First-principles data

1. ordered In0.25Ga0.75Te [P3m1, #156], ε_[1-100] = -2%, uniaxial: PBE+D3(BJ) volume 30.8 Å³/atom